First-principles data

At the HSE06 hybrid DFT level, W4Cu in I4/mmm shows a calculated Eg of 0.00 eV.

At the vdW-DF-cx level, InSn in I41/amd shows a DOS within ~0.2 eV of EF of 0.500 states/eV per atom and an average vF of 11.52 10⁵ m/s.

According to DFT (PBEsol), Hf2Mn3Ir in R-3m (-2% biaxial strain parallel to (11-20)) (remark: not the ground state; doubtful) has a net spin moment of 0.24 μB/atom.

According to SOGGA, Rh3Al5 in Cmm2 has a heat of formation of -0.65 eV per atom.

According to DFT (PBEsol), LaY4Si2O12 in C2/m (remark: doubtful: the cell and its end members may not have kept one structure) has a ΔE_mix vs. C2/m Y5Si2O12 and C2/m La5Si2O12 of -6.411 meV per atom.

At the rSCAN level, MgZn2Se3 in P3m1 shows an atomic volume of 23.8 Å³/atom.

At the r²SCAN+D3(BJ) level, Ga3BP3Sb in Amm2 shows a heat of formation of -0.28 eV per atom.

According to PET-OMAD-S (machine-learned potential), HgZn3S3Se in R3m has a GH of 25.98 GPa, a Young's modulus (Voigt–Reuss–Hill average) of 69.02 GPa, an elastic stiffness constant C11 of 105.0 GPa, an elastic stiffness constant C12 of 47.14 GPa, an elastic stiffness constant C13 of 43.78 GPa and an elastic stiffness constant C33 of 125.4 GPa.

At the SOGGA level, rock-salt NbC in Fm-3m (+2% biaxial strain in the (110) plane) (remark: doubtful) shows a strain-induced change in total energy of 16.80 meV per atom.

At the PET-MAD-S 1.6 (machine-learned potential) level, IrAg2CuAl4 in P3m1 (-1.6% uniaxial strain along [11-20]) shows a lowest optical-branch frequency at the BZ center (negative for an imaginary mode) of 45.55 cm^-1.

At the SCAN+rVV10 level, TiNiSi4 in P4/mmm (-1.6% biaxial strain parallel to (100)) shows a DOS within ~0.2 eV of EF of 0.341 states/eV per atom, a strain-induced change in total energy of 6.776 meV per atom and a half-trace of the in-plane stress tensor (compression negative) of -5.147 GPa.

At the rVV10 level, VSn2S5Se in P3m1 (remark: without LO-TO splitting) shows a highest-frequency Γ mode without LO–TO splitting of 348 cm^-1.

According to r2SCAN meta-GGA, NaLi3S2 in P-4m2 has a cell length a of 4.195 angstrom, a unit cell dimension c of 5.928 angstrom, a ρ_calc of 1.718 g/cc and an avg. NN distance rNN of 2.548 angstrom.

According to DFT (PBEsol), Nb4AlC2P in P-6m2 has a lowest optical-branch frequency at the BZ center (negative for an imaginary mode) of 105.8 cm^-1, a phonon-limited in-plane resistivity ρab at 300 K of 15.92 μΩ-cm, a c-axis electron-phonon resistivity at 300 K of 59.36 μΩ-cm, an EPC constant λ of 0.387 and a mean free path le of conduction electrons at 300 K of 7.527 nm.

According to r2SCAN meta-GGA, CdHg2MgTe4 in I-4 has a me* of 0.07 m_e.

At the r2SCAN meta-GGA level, Ca4ClF7 in Pm shows a lowest optical-branch frequency at the BZ center (negative for an imaginary mode) of 70.93 cm^-1, a mean high-frequency relative permittivity of 2.295 and a long-wavelength index of refraction (isotropic average) of 1.515.